Calculated properties

We ran r²SCAN on Ca3PtZn8 (R-3m) and found that its reflectance at 450 nm is 66 %, its reflectance at 550 nm is 72 %, its reflectance at 633 nm is 66 % and its reflectance at 650 nm is 65 %.
We ran r²SCAN on Sc₃MgC₄ (Immm) and found that its reflectance at 450 nm is 34 %, its reflectance at 550 nm is 42 %, its reflectance at 633 nm is 42 % and its reflectance at 650 nm is 44 %.
When ScNi₄Au (F4̄3m) is calculated with r²SCAN, the reflectance at 450 nm is 53 %, the reflectance at 550 nm is 62 %, the reflectance at 633 nm is 69 % and the reflectance at 650 nm is 69 %.
When Ta4BS5 (C2/m) is calculated with r²SCAN, the reflectance at 450 nm is 49 %, the reflectance at 550 nm is 45 %, the reflectance at 633 nm is 44 % and the reflectance at 650 nm is 44 %.
When LaAu₂As₂ (Cmcm) is calculated with r²SCAN, the reflectance at 450 nm is 49 %, the reflectance at 550 nm is 49 %, the reflectance at 633 nm is 53 % and the reflectance at 650 nm is 52 %.
We ran r²SCAN on CuZn (Pnma) and found that its reflectance at 450 nm is 38 %, its reflectance at 550 nm is 75 %, its reflectance at 633 nm is 90 % and its reflectance at 650 nm is 90 %.
We ran r²SCAN on SrTaO₃ (Pnma) and found that its reflectance at 450 nm is 6 %, its reflectance at 550 nm is 16 %, its reflectance at 633 nm is 81 % and its reflectance at 650 nm is 84 %.
When Mg₇In₅ (C2/m) is calculated with r²SCAN, the reflectance at 450 nm is 88 %, the reflectance at 550 nm is 88 %, the reflectance at 633 nm is 87 % and the reflectance at 650 nm is 87 %.
We ran r²SCAN on RhPtZn₄ (C2/m) and found that its reflectance at 450 nm is 50 %, its reflectance at 550 nm is 55 %, its reflectance at 633 nm is 58 % and its reflectance at 650 nm is 59 %.
We ran r²SCAN+rVV10 on Y3Te2S (C2/m) and found that its reflectance at 450 nm is 21 %, its reflectance at 550 nm is 35 %, its reflectance at 633 nm is 49 % and its reflectance at 650 nm is 52 %.
When La₆Ru₂Ag (C2/m) is calculated with r²SCAN, the reflectance at 450 nm is 55 %, the reflectance at 550 nm is 56 %, the reflectance at 633 nm is 55 % and the reflectance at 650 nm is 55 %.
We ran r²SCAN on Y₂Ir₂Si₂C (C2/m) and found that its reflectance at 450 nm is 41 %, its reflectance at 550 nm is 39 %, its reflectance at 633 nm is 42 % and its reflectance at 650 nm is 45 %.
When Ag₇Ga₃ (C2/m) is calculated with r²SCAN, the reflectance at 450 nm is 74 %, the reflectance at 550 nm is 80 %, the reflectance at 633 nm is 82 % and the reflectance at 650 nm is 82 %.
When Heusler Co₂TiGa is calculated with r²SCAN, the reflectance at 450 nm is 53 %, the reflectance at 550 nm is 49 %, the reflectance at 633 nm is 48 % and the reflectance at 650 nm is 48 %.
We ran r²SCAN on Ca3Ag4Au4 (Immm) and found that its reflectance at 450 nm is 62 %, its reflectance at 550 nm is 67 %, its reflectance at 633 nm is 71 % and its reflectance at 650 nm is 71 %.
We ran r²SCAN on Hf2AgZn6 (P6/mmm) and found that its reflectance at 450 nm is 49 %, its reflectance at 550 nm is 55 %, its reflectance at 633 nm is 54 % and its reflectance at 650 nm is 54 %.
We ran r²SCAN+rVV10 on Nb₂NiSeS₄ (Cmcm) and found that its reflectance at 450 nm is 38 %, its reflectance at 550 nm is 38 %, its reflectance at 633 nm is 43 % and its reflectance at 650 nm is 43 %.
We ran r²SCAN on Y₁₀Sn₃Sb₃ (P6̄2m) and found that its reflectance at 450 nm is 43 %, its reflectance at 550 nm is 40 %, its reflectance at 633 nm is 47 % and its reflectance at 650 nm is 47 %.
We ran r²SCAN on BaCaMg₂Sn₂ (P3̄m1) and found that its reflectance at 450 nm is 49 %, its reflectance at 550 nm is 50 %, its reflectance at 633 nm is 50 % and its reflectance at 650 nm is 50 %.
When ZrPtZn5 (P4/mmm) is calculated with r²SCAN, the reflectance at 450 nm is 46 %, the reflectance at 550 nm is 50 %, the reflectance at 633 nm is 46 % and the reflectance at 650 nm is 46 %.
We ran r²SCAN on La2RuCu (Fm-3m) and found that its reflectance at 450 nm is 48 %, its reflectance at 550 nm is 57 %, its reflectance at 633 nm is 57 % and its reflectance at 650 nm is 57 %.
We ran r²SCAN on Mg₂NiGa₈ (P4/mmm) and found that its reflectance at 450 nm is 78 %, its reflectance at 550 nm is 79 %, its reflectance at 633 nm is 81 % and its reflectance at 650 nm is 81 %.
When La₂Y (R3̄m) is calculated with r²SCAN, the reflectance at 450 nm is 66 %, the reflectance at 550 nm is 70 %, the reflectance at 633 nm is 68 % and the reflectance at 650 nm is 68 %.
When La₂Pd₆As₃ (P6̄2m) is calculated with r²SCAN, the reflectance at 450 nm is 49 %, the reflectance at 550 nm is 54 %, the reflectance at 633 nm is 53 % and the reflectance at 650 nm is 53 %.
When ZrPtP (P6̄m2) is calculated with r²SCAN, the reflectance at 450 nm is 47 %, the reflectance at 550 nm is 48 %, the reflectance at 633 nm is 48 % and the reflectance at 650 nm is 47 %.
When La₁₀Bi₃Te₃ (P6̄2m) is calculated with r²SCAN+rVV10, the reflectance at 450 nm is 35 %, the reflectance at 550 nm is 28 %, the reflectance at 633 nm is 40 % and the reflectance at 650 nm is 42 %.
When Pd₆Zn₅Si (Immm) is calculated with r²SCAN, the reflectance at 450 nm is 42 %, the reflectance at 550 nm is 53 %, the reflectance at 633 nm is 64 % and the reflectance at 650 nm is 66 %.
We ran r²SCAN on La₄Pt₂Cu₅ (P2/m) and found that its reflectance at 450 nm is 46 %, its reflectance at 550 nm is 48 %, its reflectance at 633 nm is 53 % and its reflectance at 650 nm is 54 %.
When MnPtZn₂ (I4/mmm) is calculated with r²SCAN, the reflectance at 450 nm is 62 %, the reflectance at 550 nm is 59 %, the reflectance at 633 nm is 56 % and the reflectance at 650 nm is 56 %.
When Ru₃RhGa₄ (Pmmm) is calculated with r²SCAN, the reflectance at 450 nm is 43 %, the reflectance at 550 nm is 41 %, the reflectance at 633 nm is 33 % and the reflectance at 650 nm is 32 %.
When Cu₃SiSeS₃ (Cm) is calculated with r²SCAN, the reflectance at 450 nm is 22 %, the reflectance at 550 nm is 16 %, the reflectance at 633 nm is 12 % and the reflectance at 650 nm is 11 %.
When CaY₅Au₆ (Cmmm) is calculated with r²SCAN, the reflectance at 450 nm is 28 %, the reflectance at 550 nm is 39 %, the reflectance at 633 nm is 55 % and the reflectance at 650 nm is 59 %.